Calculations on the Cl_i defect in Zr3NbC4 (zirconium niobium carbide) (space group R-3m, #166) with r²SCAN yield a change of the cell's net moment with one Cl atom added of 0.00 μB.

With HSE, we obtain for BaWN3 (space group P21/c) a volume of 16.8 Å³ per atom.

With r2SCAN+rVV10, we obtain for Hg2CdTe2Se(130) (space group Imm2, #44) a surface energy of 0.31 J/m².

With r²SCAN, we obtain for the (-111) facet of Sr3Al3N5 (strontium aluminum nitride) (space group P-1, #2) a surface energy of 1.18 J/m².

With G0W0 from r2SCAN (with r2SCAN's spin-orbit coupling added), we obtain for SrCaGe (strontium calcium germanide) (space group Pnma, #62) a calculated least direct gap by G0W0 with spin-orbit coupling of 1.03 eV and a calculated excess of the least direct gap over the band gap by G0W0 with spin-orbit coupling of 0.02 eV.

Calculations on the Li_i defect in Ca3Mg2Cu2P4 (calcium magnesium copper phosphide) (space group P-3m1, #164) with the study of a defect (r2SCAN, against HSE06's band edges) yield a defect's formation energy in mid-gap, under the growth that favours it of 1.17 eV and an interstitial's formation energy in mid-gap, from its element of 0.56 eV.

Calculations on MgNi3O4 (magnesium nickel oxide) (space group Pm-3m, #221) with r2SCAN+U yield a lowest optical vibration at Γ of 186 cm⁻¹.

With r²SCAN, we obtain for the (001) facet of Ba7ScW8O32 (barium scandium tungsten oxide) (space group I-4, #82) (remark: may be polar) a surface energy of 0.41 J/m².

Calculations on PbZn16Si7O40 (space group Cm) with r²SCAN yield a density of 3.91 g/cm³, an energy above competing phases of 144 meV/atom and a cohesive energy of 4.44 eV/atom.

With r²SCAN, we obtain for La2SnTe (lanthanum tin telluride) (space group Cmcm, #63) a formation energy of -1.39 eV per atom.

Calculations on AlTi3N2 MAX phase with r²SCAN yield a bulk modulus of 194 GPa.

Calculations on the (010) facet of NbTe3 (niobium telluride) (space group Cmcm, #63) with RPBE yield an adsorption energy of H by RPBE of 0.57 eV.

Calculations on Ti8O13 (space group R-3) with r²SCAN (remark: no self-trapped carrier was found) yield an electron self-trapping energy of 0.00 eV and a self-trapping energy of an electron on a metal or metalloid of 0.00 eV.

With r2SCAN+rVV10, we obtain for Ag2MgGeTe4 (space group I-42m, #121) a density of 5.43 g/cm³, an energy above competing phases of 37 meV/atom and a cohesive energy of 3.06 eV/atom.

With RPBE against the same mixture relaxed again, we obtain for La3Ni4Si4 (lanthanum nickel silicide) (space group Immm, #71) (compare: mixture) an energy in RPBE above the mixture of its competing phases of -3 meV per atom.

With the study of adsorption in BEEF-vdW (on RPBE's structures), we obtain for the (110) facet of Sc5Ir4Ge10 (scandium iridium germanide) (space group P4/mbm, #127) a spread of the adsorption energy of H over BEEF-vdW's ensemble of 0.08 eV, a spread of the adsorption energy of CO over BEEF-vdW's ensemble of 0.18 eV and a spread of the adsorption energy of H less that of CO over BEEF-vdW's ensemble of 0.16 eV.

With r²SCAN, we obtain for Hf7NbO16 (space group P1) a density of 9.99 g/cm³, an energy above competing phases of 42 meV/atom and a cohesive energy of 7.65 eV/atom.

With r²SCAN, we obtain for Rh3PtH (rhodium platinum hydride) (space group Pm-3m, #221) a density of 14.18 g/cm³, an energy above competing phases of 53 meV/atom, a cohesive energy of 4.82 eV/atom and a states at Fermi level of 1.35 per eV per atom.

Calculations on Li2CdSb (lithium cadmium antimonide) (space group Fm-3m, #225) with r2SCAN+rVV10 yield a formation energy of -0.43 eV per atom.

Calculations on CoNi3Ge4 (space group Pm) with GGA-PBEsol yield a density of 8.40 g/cm³, an energy above competing phases of -3 meV/atom and a states at Fermi level of 0.32 per eV per atom.

Calculations on β-ThSiO4 with HSE yield a calculated least direct gap of 7.03 eV and a calculated band gap with spin-orbit coupling of 6.93 eV.

Calculations on pyrophanite (MnTiO3) (space group R-3, #148) with a search for hops corrected in HSE06 (with a learned potential, which alone relaxed some or all structures) yield a migration barrier for interstitial H in all three directions, by HSE06 of 0.649 eV.

With r²SCAN, we obtain for spinel CdRh2O4(100) an ionization potential of 4.19 eV.

Calculations on Ti3C2As (space group P63/mmc, #194) with r²SCAN yield an elongation of the equilibrium shape of 1.01, a flatness of the equilibrium shape of 1, a share of the equilibrium shape on its main form of face of 43 %, a mean surface energy of the equilibrium shape of 1.80 J/m², a formation energy of a 5 nm particle of -0.831 eV per atom and a sphericity of the equilibrium shape of 0.91.